DFT results

RPBE//r2SCAN+rVV10 gives the etch step (*CH2)(*O)2SiF + H2O(g) → (*CH2)(*O)SiF(OH) + *OH (H2O breaking the Si-O back bond; CH2 in place of one of the site's O neighbours) on α-cristobalite SiO2(101) with 4.9 single silanols per nm² (1.63 nm² cell) (remark: r2SCAN+rVV10 missed its lab check on barriers; a higher saddle may lie on the way) a ΔE‡ relative to the adsorbed reactants of 1.87 eV, a ΔE‡ measured from the separated reactants of 1.53 eV and a reverse barrier height of 1.19 eV.
r2SCAN+rVV10 predicts that the reaction GeH3* → GeH* + H2(g) (elimination from an adsorbed fragment; the group's H leaves with one of its own H atoms) at the two atoms of one dimer (Si-GeH3 and Si-H) on otherwise H-covered Si(001)-2×1 (2.36 nm² cell) (remark: not checked against measurements; a higher saddle may lie on the way; the surface rearranged as it relaxed) has an E_a of 1.71 eV and a reverse activation energy from the adsorbed products of 0.30 eV.